{"compound": "NaNbO3", "space_group": "R3c", "method": "PBEsol", "total energy with respect to the Pm-3m structure [meV/atom]": -22.51}